First-principles data

When hydroxylated cubic bixbyite Y2O3(111) (3.1 bridging OH/nm²) is calculated with r2SCAN ΔSCF on r2SCAN+rVV10 geometries (remark: its lab check passed, but had no case like this; its calibration, in a metal, may not carry over), the Y 3d5/2 binding energy (interior line, about 4 Å deep, referenced to the vacuum level, calibrated to one measured line) is 159.92 eV.